DFT results

According to r2SCAN on r2SCAN+rVV10 geometries, HfS2 (P-3m1) with N replacing 5.56% of the S atoms, i.e. 1.7×10²¹ N atoms per cm³ (ordered uncharged dopants in a bulk layered crystal, r2SCAN+rVV10-optimized lattice of the undoped material, spin-orbit effects ignored) (remark: the same calculation in HSE06 missed its lab check) has a calculated change in the band gap on doping (between the host-like band edges) of 0.265 eV.